## gaseous FeMe, name: methyliron
ωB97M-V//ωB97X-D3(BJ) results
Fe 4s AO contribution to the ionized MO (vertical ionization): 60 %
Fe 3d AO contribution to the ionized MO (vertical ionization): 38 %
r_rms (ionized orbital, vertical ionization): 1.5 Å

## bare p(2×2) buckled-dimer (100) surface of silicon modified by adding 0.8 HF per square nanometer, recoil ejection of F from the surface, outward normal impulse on an outermost fluorine atom bound to 1 surface silicon atom, 1.18 nm² simulation cell at 0 K
DFT (r2SCAN) results
initial length of the F–Si bond to the surface: 1.62 Å
initial Bader charge of the F recoil atom: -0.86 e

## amorphous InGaZnO4 of low density (4.75 g/cm³), Zn atom (bonded to 4 O; 3.33 Å from the defect) at interstitial H (charge -1; as a hydroxyl; nearest metals Ga at 2.4 Å, Zn at 2.6 Å, In at 2.8 Å, Zn at 3.3 Å and Zn at 3.4 Å)
LAK on r²SCAN geometries results
remark: such values missed their lab check; a learned potential made the glass; metals trap two of the electrons, and in HSE06 such forms are almost never as stable as charge +1; includes a lasting rearrangement of the glass
C_Q(⁶⁷Zn): 17.6 MHz

## amorphous In-Ga-Zn oxide (In:Ga:Zn = 1:3:2), Zn atom (bonded to 4 O; 3.35 Å from the defect) at an O vacancy (charge +2; the missing O was bonded to 3 Ga; nearest metals Ga at 1.7 Å, Ga at 1.9 Å, Zn at 3.1 Å, Zn at 3.3 Å and Ga at 3.4 Å)
DFT (r2SCAN) results
remark: not checked against measurements; a learned potential made the glass; includes a lasting rearrangement of the glass; without the cell's charged background, about 0.2 eV higher per unit of positive charge; with the core hole its sign may differ
initial-state Zn 1s binding energy relative to the average for zinc in the defect-free film: 0.07 eV
Zn 1s binding energy shift in the initial-state approximation, relative to the same atom without the defect: 0.11 eV

## threefold-coordinated Si with two C and one N neighbours and an unpaired dangling bond, near the nitrided SiO2/4H-SiC(11-20) interface, 0.6 Å into the 4H-SiC from interface 2, total charge 0, reaction: Si• + H2 → Si-H + H
HISS results
remark: one path at one site in one model; a doubtful saddle; no saddle lies above both ends; the same calculation in HSE06 missed its lab check
activation energy of the forward reaction: 0.43 eV

## cobalt monosilicide (space group P213), Co_Si-V_Si pair
DFT (PBEsol) results
remark: the same calculation in r2SCAN missed its lab check on diffusion in compounds; uses lower magnetic states in which it wasn't relaxed
effective E_f of the defect in stoichiometric material at 300 °C: 3.16 eV

## CH2C/TaSi2(10-12) (Si-terminated)
rev-vdW-DF2 results
remark: this method missed its lab check
formation energy (reference species: CH4(g), H2(g)): 1.79 eV

## (110) rs-MgO/rs-BeO SL, alternating 1 and 1 cation layers, zero stress, space group P21, pseudocubic axes with a ≤ b
PBEsol on r²SCAN+rVV10 geometries results
remark: not checked against measurements; the rock-salt cell is probably only metastable
average Born effective charge of Mg along the a axis: 2.00 e
avg. Mg Born effective charge (BEC, bb component): 2.02 e
mean magnesium Born dynamical charge along c: 1.94 e
average Born effective charge of Be along the a axis: 1.84 e
avg. Be Born effective charge (BEC, bb component): 1.51 e
mean beryllium Born dynamical charge along c: 1.83 e

## m-hafnium oxide, substitutional cobalt on the hafnium site (Co_{Hf}), charge -1, spin 2, about C1 symmetry, nucleus: O with 1 Co at 1.93 Å and 2 Hf at 2.07 to 2.12 Å, 1.93 Å from the atom with the most spin
PBEsol on HSE06 geometries results
isotropic hyperfine parameter a for ¹⁷O: -16.8 MHz
uniaxial hyperfine constant b of the oxygen-17 nucleus (A∥ = a + 2b): 4.36 MHz
quadrupolar coupling constant χ of oxygen-17: -2.26 MHz
N↑ − N↓ in the atom's Voronoi cell: 0.224 electrons

## 2H-tungsten disulfide, substitutional manganese on the tungsten site (Mn_{W}), atoms exchanged with reservoirs of the pure elements
rev-vdW-DF2 with HSE06 band edges results
remark: not checked against measurements
E_form (EF at midgap): 1.59 eV
lowest-formation-energy charge state at midgap: 0.00 e

## ZrCl4 on a-Al2O3 with 7.2 F per nm², 0.90 intact molecules per nm²
HSE06-D3//r²SCAN+rVV10 results
remark: not checked against measurements; one small patch, and a learned potential made the glass; the surface is metastable, as it has a lower form; a bond of the surface opens
adsorption energy E_ads (negative = exothermic): -1.64 eV

## wurtzite ZnO with Sr on 4.17% of the cation sites, stress-free, one quasi-random Zn46Sr2O48 cell
r²SCAN+rVV10 results
crystal density: 5.707 g cm⁻³
effective frequency of polar phonons polarised perpendicular to c: 397 cm^-1
effective polar-mode frequency along the c-axis: 372 cm^-1

## wurtzite Al0.67Sc0.33N carrying Ti on the cation sublattice at 4.17% site occupancy and C on the anion sublattice at 4.17% site occupancy, σ = 0, single SQS configuration, Al30Sc16Ti2C2N46
r²SCAN+rVV10 results
ECN(N): 3.8
mean bond length around N: 1.950 Å
ECN(C): 3.9
mean bond length around C: 2.019 Å

## β-Si3N4 (0001) surface without adsorbates, C atom (in C2H3O; bonded to O and C, and to N of the surface) of reacted acetic acid (split into C2H3O (on N and Si) and OH (on Si)), adsorption density 0.67 nm⁻²
r²SCAN ΔSCF on r²SCAN+rVV10 geometries results
remark: not checked against measurements; the surface is metastable, as it has a lower form; other products may be lower
initial-state C 1s CLS vs. C with 2 O and one C as nearest neighbors in AcOH vapor: 1.84 eV

## the L12 Al3Sc(111) / 4 atomic planes of hcp Ru(0001) / L12 Al3Sc(111) junction, listed from the bottom up, matched at 3:13:3 surface cells, strained by up to 1.8%, each crystal's close-packed rows turned from the last one's by 16° then 16°, the two leads aligned
DFT (r2SCAN) results
remark: an idealized interface
interlayer spacing (between the lower Al3Sc and the Ru): 2.19 Å
minimum interatomic distance d_min(Al–Ru) from the lower Al3Sc slab to the Ru layer: 2.42 Å
minimum interatomic distance d_min(Sc–Ru) from the lower Al3Sc slab to the Ru layer: 2.46 Å

## reaction Ru(C2H5)Cp(CO)2* → RuCp(CO)2* + C2H5* on Ru(10-11)
rev-vdW-DF2 results
remark: further bonds break past the saddle
length of the breaking Ru-C bond in the transition state: 2.99 Å
abs(ν_imag) at the TS, rigid slab: 187 cm^-1
net Bader charge on the adsorbate in the activated complex: -0.95 e
ZPE correction to the forward barrier: -0.12 eV

## decomposition of surface-bound CHNH2 to surface-bound CNH2 and hydrogen adatom on Rh(111)
harmonic transition-state theory on optB88-vdW//rev-vdW-DF2 results
remark: the same calculation in rev-vdW-DF2 missed its lab check on barriers
log10 of the forward rate coefficient in s⁻¹ at 200 °C: 9.9
log10 of the forward rate coefficient in s⁻¹ at 300 °C: 10.7
log10 of the forward rate coefficient in s⁻¹ at 400 °C: 11.2
300 °C reverse rate constant per site at unit coverages, log10(k/s⁻¹): 4.3

## H-covered Si(001)-2×1, with one P atom just under the site, reaction SiH4(g) + H* → SiH3* + H2(g) (exchange with a surface group; the molecule's Si atom gives one of its own H atoms to the leaving group, and takes the surface's) at a surface Si atom, 2.36 nm² cell
transition-state theory on HSE06-D3(BJ)//r²SCAN+rVV10 results
remark: not checked against measurements; its electronic state is in doubt
log rate (base 10, s⁻¹ per free site) with the gas at 1 Torr as the initial state, at 400 °C: -10.7
log rate (base 10, s⁻¹ per free site) with the gas at 1 Torr as the initial state, at 600 °C: -6.9
log rate (base 10, s⁻¹ per free site) with the gas at 1 Torr as the initial state, at 800 °C: -4.4
log rate (base 10, s⁻¹ per free site) with the gas at 1 Torr as the initial state, at 1000 °C: -2.6
log k (base 10, s⁻¹) referenced to the adsorbed state, T = 400 °C: -3.8
log k (base 10, s⁻¹) referenced to the adsorbed state, T = 600 °C: 0.4

## amorphous In-Ga-Zn oxide (In:Ga:Zn = 1:2:1), O atom (bonded to 2 In and 2 Ga; 2.18 Å from the defect) at an O vacancy (charge +2; the missing O was bonded to 1 In and 2 Ga; nearest metals Ga at 2.1 Å, In at 2.4 Å, Ga at 2.5 Å, Ga at 3.2 Å and Ga at 3.4 Å)
DFT (r2SCAN) results
remark: not checked against measurements; a learned potential made the glass; without the cell's charged background, about 0.2 eV higher per unit of positive charge; with the core hole its sign may differ
initial-state O 1s binding energy relative to the average for oxygen in the defect-free film: 0.67 eV
O 1s binding energy shift in the initial-state approximation, relative to the same atom without the defect: 0.54 eV

## interstitial F at the coincidence interface of RuAl(110) with N-terminated TiN(111), one solute atom per 1.64 nm², matched at 13:21 surface cells, rotated by 11.3°, TiN strained by 1.7% and -1.2%
DFT (r2SCAN) results
remark: not checked against measurements; an idealized interface, with no sites tried inside the TiN; a lower, rearranged form isn't counted; the host has moments that may be an artifact
free surface segregation energy, bulk RuAl interstitial site → RuAl fracture surface (negative when surface-bound): -4.50 eV

## surface of dried amorphous SiO2, with exposed Si atoms under strain and 1.4 free OH per square nanometre, reacted HCOOH (split into CHO2 (on Si) and H (on O)), adsorption density 0.69 nm⁻²
r²SCAN on r²SCAN+rVV10 geometries results
remark: one small patch, and a learned potential made the glass; the surface is metastable, as it has a lower form; other products may be lower
ΔE_vac (adsorbate-covered minus adsorbate-free surface): -0.18 eV

## rutile TiO2 with 2 Sc for Ti and 1 O vacancy in 8 formula units, lowest arrangement found, (101) film clamped to the lattice of MoO2, space group P1, the ideal rutile cell's axes, single domain at 0 K and fixed strain
DFT (LDA) results
remark: the same calculation in r2SCAN+rVV10 missed its lab check; r2SCAN+rVV10 missed a lab check of how strain shifts anatase's soft mode; undoped rutile TiO2 comes out much too soft
electric-field-induced polarisation at 1 MV/cm along the softer of the two film-normal directions: 3.14 μC/cm²
stored energy density U (E = 1 MV/cm, out of plane, softer polarity): 1.56 J/cm³

## calcium–lutetium neutral-atom pair in isolation, lowest electronic state found, relative to the separated-atom limit
scalar-relativistic LDA results
remark: not checked against measurements
two-body interaction energy at 1.3 Å separation: 38.91 eV
two-body interaction energy at 1.4 Å separation: 26.16 eV
two-body interaction energy at 1.5 Å separation: 17.65 eV
two-body interaction energy at 1.6 Å separation: 11.95 eV
two-body interaction energy at 1.8 Å separation: 5.648 eV
two-body interaction energy at 2 Å separation: 2.594 eV

## Al on Ga's site with added H near the interface of amorphous SiO2 on amorphous InGaZnO4 (model 2), 4.1 Å into the amorphous InGaZnO4 from interface 1
hybrid DFT (HSE06) results
remark: one site in one model; not checked against measurements
energy to release H to an interstitial site 5.0 Å into amorphous InGaZnO4, Fermi level at the VBM of amorphous InGaZnO4: 0.20 eV
H dissociation energy to interstitial H 5.0 Å into a-InGaZnO4, EF at mid-gap of a-InGaZnO4: 0.20 eV
binding energy (positive if bound) relative to interstitial H 5.0 Å into the amorphous InGaZnO4, Fermi level at the CBM of amorphous InGaZnO4: 0.20 eV

## polar orthorhombic ZrO2 (No. 29) with La on 12.5% of cation sites, filling adjacent cation planes perpendicular to the b axis one after another, and compensating vacancies on 3.12% of O sites, unstressed Zr28La4O62 supercell, single-domain, long axis labelled 1, positive 3 along the polarization relative to the fluorite parent phase
r²SCAN+rVV10 results
remark: not checked against measurements; linear only in small strains
elastic constant C44: 77 GPa
elastic constant C55: 60 GPa
elastic constant C66: 82 GPa

## amorphous In2O3, O atom (bonded to 4 In at 2.11 to 2.30 Å) (the lower in coupling of 2 such), defect-free, quenched sample 3
r²SCAN with semicore states results
remark: such values missed their lab check; a learned potential made the glass
oxygen-17 quadrupolar coupling C_Q: 2.18 MHz

## gaseous GaMe2(acac)⁺, doublet, cation of: (acetylacetonato)dimethylgallium
ωB97X-D3(BJ) results
zero-point energy correction: 5.015 eV

## bare Cu(100), reaction SiMe3(NMe2) → C5H14NSi* + H* (by C-H scission; SiMe3(NMe2) = (dimethylamino)trimethylsilane), 1.01 nm² cell
r²SCAN+rVV10 results
remark: this method missed its lab check on barriers
energy barrier with respect to the adsorbed state: 1.14 eV
ETS relative to the separated reactants: 0.06 eV

## O3 adsorbed on TiN(111), with a full layer of O in the places of the next N, and H on one O in three, coverage 1.08 per nm², intact
vdW-DF2 results
remark: an idealized termination; at best metastable, as a reacted form is lower in r2SCAN+rVV10; a bond of the surface opens
shortest O_ads–Ti_surf bond distance: 1.95 Å

## bulk crystalline ZnCl2 (space group Pna21), etch reaction ZnCl2(s) + C2H6(g) → ZnCl(C2H5)(g) + HCl(g)
RPBE//r²SCAN+rVV10 results
remark: only r2SCAN+rVV10 has a lab check's verdict
overall reaction energy, normalised to the number of atoms removed: 1.82 eV

## nickel–strontium neutral-atom pair in isolation, lowest-energy electronic solution found, interaction potential in units of the bare nucleus–nucleus Coulomb energy
scalar-relativistic r²SCAN results
remark: not checked against measurements
screening function at an interatomic distance of 2 Å: -0.000161

## TiN(111), with a full layer of NH in the places of the next N versus amorphous HfO2 with 6.7 OH per nm², initial uptake of MoO2Cl2 after the inhibitor butanethiol (100 Pa; a full layer wherever it stays), precursor partial pressure 10 Pa
transition-state theory on rev-vdW-DF2//r²SCAN+rVV10 (no better than guessing on published processes) results
remark: this method missed its lab check on sticking probabilities; first steps on ideal surfaces, not a film's selectivity; one patch of a glass that a learned potential made; the limits are for a further step that takes 1 s or no time; this approach missed its lab check on selectivity
lower limit of log10 of the uptake rate on NH-covered TiN over that on HfO2 (250 °C): -6.0
upper limit of log10 of the uptake rate on NH-covered TiN over that on HfO2 (250 °C): 0.9